Relaxed structures from a DFT study of anatase TiO2 with 1 Pb for Ti and 2 interstitial H in 16 formula units; lowest arrangement found, stress-free

They can include metastable forms, forms that only their symmetry keeps from distorting, and reference structures, such as a clean host or a free molecule. Many lattices were held, and may come from another functional. Learned potentials proposed many of the starting structures, and made any amorphous part.

A crystal, started in the anatase structure (2 H, 32 O, 1 Pb and 15 Ti atoms), loosely relaxed in PBEsol with the lattice free:
50
Lattice="7.5809 0.0012 0.0167 0.0013 7.5166 0.0341 0.0228 0.0409 10.0821" pbc="T T T"
H 5.714 5.101 0.097
Ti 0.094 7.508 0.106
Ti 3.815 7.511 0.14
Ti 0.162 3.713 0.289
Ti 3.68 3.716 0.255
O 1.924 3.616 0.458
O 4.023 1.865 0.556
O 7.431 1.859 0.564
O 0.135 5.66 0.597
O 3.736 5.662 0.605
O 0.112 7.52 2.113
O 3.78 7.522 2.15
O 3.863 3.75 2.236
O 0.012 3.746 2.27
Ti 0.038 1.843 2.576
Ti 3.838 1.883 2.594
Ti 3.803 5.63 2.597
Ti 0.058 5.656 2.576
O 5.736 1.85 2.95
O 5.732 5.636 2.928
O 1.936 1.865 3.005
O 1.928 5.642 3.042
O 0.049 1.685 4.553
O 3.797 2.05 4.563
O 3.786 5.448 4.579
O 0.038 5.823 4.575
O 5.201 7.488 4.84
Ti 5.78 1.897 4.908
Ti 5.774 5.582 4.892
Ti 1.97 1.863 4.999
Ti 1.966 5.662 5.033
H 4.236 7.491 5.031
O 5.805 3.736 5.216
O 1.779 3.762 5.499
O 2.174 7.523 5.501
O 5.839 1.46 6.781
O 5.821 5.938 6.819
O 1.941 1.84 7.031
O 1.939 5.688 7.055
Ti 1.909 3.77 7.443
Pb 5.732 3.703 7.643
Ti 2.003 7.536 7.644
Ti 5.79 7.452 7.794
O 0.126 7.497 8.194
O 3.852 7.507 8.183
O 0.415 3.765 8.444
O 3.439 3.772 8.425
O 1.984 0.153 9.676
O 5.765 7.377 9.747
O 5.741 4.159 10.086

A crystal, started in the anatase structure (PbTi15H2O32), loosely relaxed in PBEsol with the lattice free:
{"group": "C2", "cell": {"a": 10.728, "b": 10.712, "c": 10.038, "beta": 90.51}, "sites": [["H", "4c", 0.0894, 0.8345, 0.2453], ["O", "4c", 0.002, 0.0038, 0.8028], ["O", "4c", 0.0074, 0.2545, 0.2913], ["O", "4c", 0.0092, 0.5074, 0.7997], ["O", "4c", 0.0252, 0.7694, 0.2564], ["O", "4c", 0.1208, 0.1221, 0.4445], ["O", "4c", 0.1215, 0.371, 0.956], ["O", "4c", 0.1228, 0.1261, 0.0451], ["O", "4c", 0.1237, 0.3674, 0.556], ["O", "4c", 0.1246, 0.8714, 0.9706], ["O", "4c", 0.1249, 0.6226, 0.0333], ["O", "4c", 0.1469, 0.8915, 0.58], ["O", "4c", 0.1528, 0.5935, 0.42], ["O", "4c", 0.2394, 0.7361, 0.8001], ["O", "4c", 0.2415, 0.988, 0.2895], ["O", "4c", 0.2417, 0.2438, 0.8025], ["O", "4c", 0.2463, 0.49, 0.2123], ["Pb", "2b", 0, 0.7405, 0.5], ["Ti", "2a", 0, 0.0001, 0], ["Ti", "2a", 0, 0.4996, 0], ["Ti", "2b", 0, 0.2477, 0.5], ["Ti", "4c", 0.1216, 0.37, 0.7574], ["Ti", "4c", 0.1223, 0.1244, 0.244], ["Ti", "4c", 0.1338, 0.6097, 0.2299], ["Ti", "4c", 0.1347, 0.8766, 0.7736], ["Ti", "4c", 0.2457, 0.9925, 0.483], ["Ti", "4c", 0.2481, 0.2463, 0.9982]]}

A crystal, started in the anatase structure (PbTi15H2O32), relaxed in PBEsol with the lattice free:
{"group": "C2", "cell": {"a": 10.631, "b": 10.646, "c": 10.125, "beta": 90.26}, "sites": [["H", "4c", 0.1509, 0.1527, 0.7597], ["O", "4c", 0.0063, 0.5071, 0.7399], ["O", "4c", 0.0138, 0.0196, 0.7085], ["O", "4c", 0.0138, 0.7654, 0.1973], ["O", "4c", 0.0162, 0.2619, 0.1969], ["O", "4c", 0.1192, 0.8813, 0.5566], ["O", "4c", 0.1226, 0.8778, 0.9528], ["O", "4c", 0.1236, 0.6257, 0.0338], ["O", "4c", 0.1237, 0.1246, 0.0439], ["O", "4c", 0.1249, 0.3776, 0.9626], ["O", "4c", 0.1253, 0.1265, 0.4446], ["O", "4c", 0.1429, 0.655, 0.4162], ["O", "4c", 0.1571, 0.3561, 0.5821], ["O", "4c", 0.2153, 0.2162, 0.7805], ["O", "4c", 0.2369, 0.9896, 0.1969], ["O", "4c", 0.237, 0.7419, 0.7082], ["O", "4c", 0.2411, 0.4859, 0.1975], ["Pb", "2b", 0, 0.5002, 0.5], ["Ti", "2a", 0, 0.2517, 0], ["Ti", "2a", 0, 0.7548, 0], ["Ti", "2b", 0, 0.0093, 0.5], ["Ti", "4c", 0.1194, 0.6257, 0.2282], ["Ti", "4c", 0.1234, 0.8803, 0.7547], ["Ti", "4c", 0.1238, 0.1292, 0.2425], ["Ti", "4c", 0.1268, 0.3818, 0.7684], ["Ti", "4c", 0.2439, 0.7526, 0.5151], ["Ti", "4c", 0.2484, 0.9992, 0.9984]]}

A crystal, started in the anatase structure (PbTi15H2O32), relaxed in r2SCAN+rVV10 with the lattice free:
{"group": "C2", "cell": {"a": 10.641, "b": 10.657, "c": 10.102, "beta": 90.03}, "sites": [["H", "4c", 0.1547, 0.8448, 0.241], ["O", "4c", 0.0103, 0.4906, 0.2592], ["O", "4c", 0.0143, 0.2333, 0.8024], ["O", "4c", 0.0147, 0.9796, 0.2914], ["O", "4c", 0.0155, 0.7371, 0.8023], ["O", "4c", 0.1185, 0.1203, 0.4436], ["O", "4c", 0.1228, 0.1218, 0.0473], ["O", "4c", 0.1231, 0.3744, 0.9667], ["O", "4c", 0.1235, 0.8747, 0.9566], ["O", "4c", 0.125, 0.6218, 0.0368], ["O", "4c", 0.1258, 0.8745, 0.5549], ["O", "4c", 0.1414, 0.3477, 0.583], ["O", "4c", 0.1591, 0.6454, 0.4175], ["O", "4c", 0.2178, 0.7828, 0.218], ["O", "4c", 0.2347, 0.0111, 0.8033], ["O", "4c", 0.2368, 0.2587, 0.291], ["O", "4c", 0.2396, 0.5141, 0.8014], ["Pb", "2b", 0, 0.5044, 0.5], ["Ti", "2a", 0, 0.2444, 0], ["Ti", "2a", 0, 0.7473, 0], ["Ti", "2b", 0, 0.9914, 0.5], ["Ti", "4c", 0.1175, 0.3746, 0.7715], ["Ti", "4c", 0.123, 0.8703, 0.7577], ["Ti", "4c", 0.1237, 0.1192, 0.2455], ["Ti", "4c", 0.1286, 0.6178, 0.2313], ["Ti", "4c", 0.2425, 0.2495, 0.485], ["Ti", "4c", 0.2483, 0.0003, 0.0021]]}

A crystal, started in the anatase structure (PbTi15H2O32), relaxed in LDA with the lattice free:
{"group": "C2", "cell": {"a": 10.521, "b": 10.543, "c": 10.054, "beta": 90.23}, "sites": [["H", "4c", 0.1466, 0.1484, 0.7552], ["O", "4c", 0.0079, 0.5084, 0.7395], ["O", "4c", 0.0156, 0.7674, 0.1972], ["O", "4c", 0.0175, 0.024, 0.7084], ["O", "4c", 0.0182, 0.2646, 0.1969], ["O", "4c", 0.118, 0.881, 0.5569], ["O", "4c", 0.122, 0.8787, 0.9525], ["O", "4c", 0.1233, 0.1249, 0.0441], ["O", "4c", 0.1242, 0.6264, 0.0334], ["O", "4c", 0.1257, 0.3772, 0.9621], ["O", "4c", 0.1264, 0.1262, 0.4443], ["O", "4c", 0.1415, 0.6549, 0.4161], ["O", "4c", 0.1584, 0.3565, 0.5818], ["O", "4c", 0.2118, 0.2125, 0.7786], ["O", "4c", 0.2349, 0.9884, 0.197], ["O", "4c", 0.2353, 0.741, 0.7089], ["O", "4c", 0.2388, 0.484, 0.1973], ["Pb", "2b", 0, 0.4994, 0.5], ["Ti", "2a", 0, 0.2527, 0], ["Ti", "2a", 0, 0.7553, 0], ["Ti", "2b", 0, 0.01, 0.5], ["Ti", "4c", 0.1203, 0.6256, 0.2284], ["Ti", "4c", 0.123, 0.8805, 0.7551], ["Ti", "4c", 0.1243, 0.1297, 0.2422], ["Ti", "4c", 0.1271, 0.3806, 0.7679], ["Ti", "4c", 0.2427, 0.7523, 0.5157], ["Ti", "4c", 0.2482, 0.9997, 0.9987]]}
